Computed values

1L-BiOI on a Ta(100) electrode | r²SCAN+rVV10 with HSE06 band edges (remark: the sheet didn't stay whole; this method failed a lab check: a barrier's change between two contacts, against spectra) | Schottky barrier height for electrons -0.282 eV
monolayer BiOI on Ru(10-10) | r²SCAN+rVV10 with HSE06 band edges (remark: this method failed a lab check: a barrier's change between two contacts, against spectra) | Schottky barrier height for electrons -0.524 eV
Ba₂PCl(101̄4) covered by TaP(001) | r²SCAN+rVV10 with HSE06 band edges (remark: this method failed a lab check: a barrier's change between two metals on one substrate) | Schottky barrier height for electrons 0.84 eV | Schottky barrier height for holes 0.98 eV
Rh(111) on α-silicon nitride-structured Si₃N₄(101̄0) | r²SCAN+rVV10 with HSE06 band edges | Schottky barrier height for electrons 4.39 eV
monolayer Bi2Se3 on Ru(10-11) | r²SCAN+rVV10 with HSE06 band edges (remark: the sheet didn't stay whole; this method failed a lab check: a barrier's change between two contacts, against spectra) | Schottky barrier height for electrons -0.711 eV
1L-Bi₂Se₃ on a TiN(110) electrode | r²SCAN+rVV10 with HSE06 band edges (remark: the sheet didn't stay whole; this method failed a lab check: a barrier's change between two contacts, against spectra) | Schottky barrier height for electrons -0.612 eV
Pm-3m Ni3Ge(110) on P4/nmm PbBrF(001) | r²SCAN+rVV10 with HSE06 band edges (remark: this method failed a lab check: a barrier's change between two metals on one substrate) | Schottky barrier height for electrons 0.43 eV
Ba₂BiSbO₆(112̄0) covered by ThRh₃(110) | r²SCAN+rVV10 with HSE06 band edges (remark: this method failed a lab check: a barrier's change between two metals on one substrate) | Schottky barrier height for electrons 0.70 eV
Bi₄Ge₃O₁₂(100) covered by MoP(101̄0) | r²SCAN+rVV10 with HSE06 band edges (remark: this method failed a lab check: a barrier's change between two metals on one substrate) | Schottky barrier height for electrons 1.72 eV
amorphous Sr₀.₇Al₀.₃O₁.₁₅/4H-SiC interface | r²SCAN with hybrid band edges (remark: a learned potential made the glass; this method failed a lab check: barrier for electrons) | conduction band discontinuity (barrier for electrons) 0.33 eV
Bi₂In₄S₉(001) covered by ScAs(100) | r²SCAN+rVV10 with HSE06 band edges (remark: this method failed a lab check: a barrier's change between two metals on one substrate) | Schottky barrier height for electrons 0.53 eV
1L-BiOBr on a TiN(100) electrode | r²SCAN+rVV10 with HSE06 band edges (remark: this method failed a lab check: a barrier's change between two contacts, against spectra) | Schottky barrier height for electrons -0.833 eV
YSn₃ deposited on GaAs(110) | r²SCAN with HSE06 band edges (remark: this method failed its lab check) | Schottky barrier height for electrons 0.51 eV
orthorhombic BiVO₄(010) covered by W₅Si₃(101) | r²SCAN+rVV10 with HSE06 band edges (remark: this method failed a lab check: a barrier's change between two metals on one substrate) | Schottky barrier height for electrons 0.21 eV
WN deposited on β-Ga₂O₃(010) | r²SCAN with HSE06 band edges (remark: this method failed its lab check) | Schottky barrier height for electrons 0.48 eV
ErAuSn(100) covered by NbAs(001) | r²SCAN+rVV10 with HSE06 band edges (remark: this method failed a lab check: a barrier's change between two metals on one substrate; 4f levels left out) | Schottky barrier height for electrons 0.21 eV | Schottky barrier height for holes -0.19 eV
CuAu(101) on AlPO4(10−12) (berlinite structure) | r²SCAN+rVV10 with HSE06 band edges | Schottky barrier height for electrons 3.51 eV
CsPbF₃(110) covered by TaSi₂(101̄0) | r²SCAN+rVV10 with HSE06 band edges (remark: this method failed a lab check: a barrier's change between two metals on one substrate) | Schottky barrier height for electrons 0.70 eV
Rh(111) on LaInO₃(010) | r²SCAN+rVV10 with HSE06 band edges | Schottky barrier height for electrons 2.11 eV
1L-BiOBr on an Au(111) electrode | r²SCAN+rVV10 with HSE06 band edges (remark: this method failed a lab check: a barrier's change between two contacts, against spectra) | Schottky barrier height for electrons -0.153 eV
1L-BiOBr on a RuO₂(110) electrode | r²SCAN+rVV10 with HSE06 band edges (remark: this method failed a lab check: a barrier's change between two contacts, against spectra) | Schottky barrier height for electrons 0.245 eV
Pb deposited on InAlAs₂(001) | r²SCAN with HSE06 band edges (remark: this method failed a lab check: a barrier's change between two contacts on one III–V crystal; this method failed a lab check: a barrier's change between two nitrides or other such compounds on Si or Ge) | Schottky barrier height for electrons 0.70 eV | Schottky barrier height for holes 0.66 eV
BaH₂(100) covered by HoS(100) | r²SCAN+rVV10 with HSE06 band edges (remark: this method failed a lab check: a barrier's change between two metals on one substrate; 4f levels left out) | Schottky barrier height for electrons 0.58 eV
PbS(100) covered by α-W(100) | r²SCAN+rVV10 with HSE06 band edges (remark: this method failed a lab check: a barrier's change between two metals on one substrate) | Schottky barrier height for electrons 0.22 eV | Schottky barrier height for holes 0.08 eV